{"compound": "amorphous In-Ga oxide (In:Ga = 2:1)", "system": "O atom (neighbours Ga at 1.88 Å (which has 5 O), In at 2.03 Å (4 O), In at 2.28 Å (6 O), In at 2.31 Å (6 O); 3.87 Å from the defect) at an O vacancy (charge +2; the missing O was bonded to 2 In and 1 Ga; nearest metals Ga at 2.0 Å, In at 2.0 Å, In at 2.5 Å, In at 3.4 Å and In at 3.4 Å), 1 eV broadening, energy scale calibrated to ZnO's measured peak", "method": "r²SCAN with half a core hole", "remark": "such values missed their lab check; a learned potential made the glass", "O K-edge absorption onset at a cross section of 0.25 Mb [eV]": 531.57, "normalized first moment of the O K-edge XAS spectrum over 528–548 eV [eV]": 538.87, "location of the 1st of 3 maxima in the O K-edge absorption cross-section [eV]": 534.2, "absorption peak position E_peak at the O K edge (peak 2 of 3) [eV]": 538.2, "O K-edge XAS peak energy E_peak (3rd of 3) [eV]": 541.7}
{"compound": "sapphire (Al₂O₃)", "system": "Mo_Al, charge +2, spin 1/2, about C1 symmetry, nucleus: Al with 6 O at 1.80 to 2.06 Å, 2.89 Å from the atom with the most spin", "method": "hybrid DFT (HSE06)", "remark": "the isotropic part lacks core polarization", "aluminum-27 A-tensor principal value closest to zero [MHz]": 18.5, "²⁷Al principal hyperfine constant Aii (middle in magnitude) [MHz]": 18.9, "largest-magnitude principal value of the ²⁷Al hyperfine tensor [MHz]": 22.6}
{"compound": "monoclinic O₂Zr", "space_group": "P2₁/c, no. 14", "system": "(Ge_Zr–Si_Zr) defect complex, charge +1, spin 1/2, about C1 symmetry, nucleus: O with 1 Si at 1.67 Å and 2 Zr at 2.44 to 2.61 Å, 2.14 Å from the atom with the most spin", "method": "r²SCAN on HSE06 geometries", "remark": "in a test radical the isotropic part was over 25% off the all-electron value", "isotropic ¹⁷O HFCC [MHz]": -87.0, "uniaxial hyperfine constant b of the oxygen-17 nucleus (A∥ = a + 2b) [MHz]": -63.3}
{"compound": "gaseous Mn(MeCp)(CO)2", "system": "name: dicarbonyl(methylcyclopentadienyl)manganese", "method": "G0W0@ωB97X-D3(BJ)//ωB97X-D3(BJ)", "remark": "not checked against measurements; a ground state's spin is unsure", "BE of occupied level 25 (levels counted from the highest, degeneracies grouped) [eV]": 24.1, "BE of occupied level 26 (levels counted from the highest, degeneracies grouped) [eV]": 27.2, "BE of occupied level 27 (levels counted from the highest, degeneracies grouped) [eV]": 34.2}
{"compound": "Sn-doped t-HfO₂ (P42/nmc, 6.25% Sn on cation sites)", "system": "in-plane cell vectors of the polar phase's (111) plane scaled by -2% biaxial strain, own orientation of lowest energy, one special quasi-random Hf₃₀Sn₂O₆₄ cell", "method": "r²SCAN+rVV10", "remark": "this method missed its lab check; the tetragonal cell is distorted, and is tetragonal only on average", "total energy relative to the ferroelectric orthorhombic (Pca2_1) film [meV per formula unit]": 33.3}
{"compound": "amorphous In-Ga oxide (In:Ga = 1:2)", "system": "Ga atom (bonded to 4 O; 3.75 Å from the defect) at interstitial H (charge +1; as a hydroxyl; nearest metals Ga at 2.5 Å, In at 2.6 Å, Ga at 2.7 Å, Ga at 2.8 Å and In at 3.2 Å)", "method": "HSE06 on r²SCAN geometries", "remark": "such values missed their lab check; a learned potential made the glass", "⁷¹Ga quadrupole coupling constant (C_Q) [MHz]": 12.7}
{"compound": "vacancy-compensated, anion-doped Pca2₁ HfO₂ with N on 3.12% of anion sites and 1.56% of O sites empty", "system": "Hf₃₂O₆₁N₂ cell, energetically most favorable orientation of this phase when held to the polar phase's (001) plane at -2% equibiaxial strain", "method": "DFT (PBEsol)", "remark": "not checked against measurements", "total energy relative to the ferroelectric orthorhombic (Pca2_1) film [meV per formula unit]": -26.1}
{"compound": "cleavage of the WCl₅–SH bond in gas-phase WCl₅(SH)", "method": "CCSD(T)//ωB97X-D3(BJ)", "remark": "not checked against measurements; some of this molecule's thresholds have a large triples correction", "bond cleavage energy at 0 K [eV]": 1.42}
{"compound": "MgO", "space_group": "Fm-3m", "system": "Ga on Mg's site next to Na on Mg's site, charge -1, spin 1/2, about C2v symmetry, nucleus: Mg with 6 O at 2.07 to 2.14 Å, 4.15 Å from the atom with the most spin, mean of 2 alike", "method": "r²SCAN on HSE06 geometries", "remark": "this charge is never the stable one", "e²qQ/h for ²⁵Mg [MHz]": -1.55, "integrated spin magnetization in the atom's Voronoi volume [electrons]": 0.009}
{"compound": "reaction of WO₂ClI with HI to form WO₂I₂ and HCl in the gas phase", "method": "ωB97X-D3(BJ)", "W–Cl interatomic distance for the bond that reacts in the first reactant [angstrom]": 2.25, "MBO of the reacting W–Cl bond in reactant 1": 1.09, "q_Hirshfeld(W) in the first reactant [e]": 0.70, "r(H-I) for the reacting bond of reactant 2 [angstrom]": 1.61, "Mayer bond index for the H-I bond that reacts in the second reactant": 0.99}
{"compound": "aqueous [Rh(C3H4N2)(OH)(H2O)4]²⁺", "system": "octahedral, singlet, ligand bound by 1 ring N, protonated at ring N; ligand, in any protonation state: imidazole", "method": "ωB97M-V/SMD//B3LYP-D4 with no outer waters", "WBI between Rh and the donor N atom in the ligand ring": 0.51, "Wiberg index for the rhodium–hydroxide bond": 0.60, "smallest Rh–O(water) Wiberg bond index (WBI)": 0.24, "max Wiberg BO for Rh–aqua bonds": 0.34}
{"compound": "beta-N₄Si₃", "space_group": "P6₃/m, no. 176", "system": "(Hf_Si–Mg_Si) defect complex, spin-polarized, total moment 1 μB at charge state -1 and 0 μB at charge state -2", "method": "HISS", "remark": "such values missed their lab check", "lattice relaxation energy in charge state -1, starting from the relaxed structure of charge state -2 [eV]": 0.90, "electron–phonon coupling strength (Huang–Rhys factor) in charge state -1, from the geometry of charge state -2": 15, "effective mode energy in charge state -1, one-dimensional -1/-2 configuration coordinate [meV]": 51, "lattice relaxation energy in charge state -2, starting from the relaxed structure of charge state -1 [eV]": 0.97, "electron–phonon coupling strength (Huang–Rhys factor) in charge state -2, from the geometry of charge state -1": 15, "effective mode energy in charge state -2, one-dimensional -1/-2 configuration coordinate [meV]": 57}
{"compound": "Nb at the coincidence interface of Rh(111) with Al-terminated α-Al2O3(0001)", "system": "one solute atom per 0.75 nm², matched at 3:1 surface cells, rotated by 30°, Al2O3 strained by -2.2% and -2.2%", "method": "RPBE", "remark": "not checked against measurements; an idealized interface, with no sites tried inside the Al2O3; the cell's two interfaces act on each other across the thin layer; a lower structure may exist", "solute segregation energy to the lowest-energy site from a substitutional site in bulk Rh (negative if bound) [eV]": -0.32}
{"compound": "thermal ALD of RuAl on Al-terminated RuAl(100) from Ru(dmbd)(CO)3, then AlH(CH3)2", "system": "doses: 10 Pa for 2 s then 100 Pa for 10 s, with 5 s purges, dmbd: 2,3-dimethylbutadiene", "method": "a mean-field microkinetic model on r²SCAN+rVV10//rev-vdW-DF2 (worse than guessing on published processes)", "remark": "this model missed its lab check; growth from the precursor alone may be false; the model has no sink for the precursor's carbon, so any that stays limits growth; some by-products' volatility is assumed; the cycles deposit an excess of the co-reactant's metal, with solid C favoured; the co-reactant alone keeps depositing its own metal", "net Ru deposition per ALD cycle at 400 °C [atoms/nm²]": 0.0051}
{"compound": "V_O+S near the SiO₂/4H-SiC polar-face interfaces", "system": "0.9 Å from interface 1 on the amorphous SiO₂ side, Si-face (0001) 4H-SiC/SiO₂ interface", "method": "hybrid DFT (HSE06)", "remark": "one site in one model; not checked against measurements", "dissociation energy for release of a free S atom, defect charge q = +1 in both initial and final states [eV]": 3.39, "dissociation energy for release of a free S atom, defect charge q = 0 in both initial and final states [eV]": 3.45, "energy required to remove the bound S as a free atom when the Fermi level lies at the 4H-SiC valence band maximum (VBM) [eV]": 2.75, "energy released on binding a free S atom with the Fermi level in the middle of the 4H-SiC band gap [eV]": 3.45, "S removal energy referenced to the free atom at EF = Ev + Eg of 4H-SiC (positive if bound) [eV]": 3.45}
{"compound": "bare W(110)", "system": "ordered monolayer of the carboxylic acid C7HF5O2 (R-COOH → RCOO* + ½ H2, R = pentafluorophenyl), 2.83 molecules per nm², 1 per cell", "method": "rev-vdW-DF2", "remark": "this kind of calculation missed its lab check; a carboxylate has bent over, and binds through its carbon too", "coating thickness t (highest atom of the surface before coating to highest atom of the monolayer, H ignored) [angstrom]": 6.1}